First-principles data

formula & symmetry & system & functional & remark & E$_{form}$ [eV] \\
\hline
Ge$_{5}$C & P$\bar{3}$m1, trigonal & neutral $\mathrm{Vac_{C}}$, Ge-rich limit, 36-atom supercell & HSE & doubtful: it includes the strain energy of another functional's geometry & 0.87 \\
Hf$_{3}$ZrS$_{6}$Se$_{2}$ & P3m1, trigonal & neutral $\mathrm{Vac_{Hf}}$ (site 2 of 3), pure-element reservoirs, 48-atom supercell & GGA-PBEsol & doubtful: it includes the strain energy of another functional's geometry & 7.38 \\
Sr$_{2}$Zn$_{3}$Ga$_{4}$Ge & P$\bar{4}$m2, tetragonal & neutral $\mathrm{O_{i}}$, pure-element reservoirs, 30-atom supercell & r²SCAN & - & -2.80 \\
Zr$_{3}$SeTe$_{5}$ & P3m1, trigonal & neutral $\mathrm{H_{i}}$, pure-element reservoirs, 36-atom supercell & HSE06+D3(BJ) & doubtful: it includes the strain energy of another functional's geometry & 0.96 \\
BaSrAgSb & F$\bar{4}$3m, cubic & neutral $\mathrm{Vac_{Ba}}$, pure-element reservoirs, 32-atom supercell & AM05 & doubtful: it includes the strain energy of another functional's geometry & 2.61 \\
MgRhPdGa & F$\bar{4}$3m, cubic & neutral $\mathrm{Vac_{Pd}}$, pure-element reservoirs, 32-atom supercell & MACE-MPA-0 (machine-learned potential) & - & 1.39 \\
Nb$_{6}$Mo$_{5}$Ge & C2/m, monoclinic & neutral $\mathrm{Ge_{Mo}}$ (site 2 of 3), pure-element reservoirs, 24-atom supercell & PET-OMat-S (machine-learned potential) & - & 0.20 \\
Co$_{4}$GaAl$_{3}$ & Pmmm, orthorhombic & neutral $\mathrm{Vac_{Al}}$ (site 1 of 2), pure-element reservoirs, 32-atom supercell & r²SCAN & - & 3.37 \\
LuLaO$_{2}$ & R$\bar{3}$m, rhombohedral & neutral $\mathrm{Vac_{La}}$, pure-element reservoirs, 28-atom supercell & HSE & doubtful: it includes the strain energy of another functional's geometry & 0.92 \\
Nb$_{2}$PtSi$_{2}$ & C2/m, monoclinic & neutral $\mathrm{O_{i}}$, pure-element reservoirs, 30-atom supercell & MACE-MPA-0 (machine-learned potential) & - & -1.41 \\
Na$_{4}$MoN$_{2}$O$_{2}$ & P$\bar{1}$, triclinic & neutral $\mathrm{Vac_{Mo}}$, pure-element reservoirs, 36-atom supercell & DFT-LDA & doubtful: it includes the strain energy of another functional's geometry & 6.16 \\
BaZn$_{2}$GeSi & I4mm, tetragonal & neutral $\mathrm{Zn_{Si}}$, pure-element reservoirs, 25-atom supercell & GGA-PBEsol & - & 0.26 \\